Compound	Space group	System	Method	Remark	Result
pentatitanium trisilicide	P63/mcm	Os(i) migration	RPBE on r²SCAN geometries	not checked against measurements; a lower, disordered structure isn't counted	migration energy along [001] 0.07 eV; activation energy for migration in three dimensions 2.70 eV; formation energy of the highest transition state for Os migration, referenced to bulk Os 1.86 eV
nickel disilicide	Fm-3m	Fe(i) migration	r²SCAN	not checked against measurements	activation energy for migration in three dimensions 3.56 eV; formation energy of the highest transition state for Fe migration, referenced to bulk Fe 4.07 eV; ΔE (true interstitial − most stable form, on a host atom's site) 0.20 eV; interstitial migration energy Em along a path that never takes a substitutional site 4.17 eV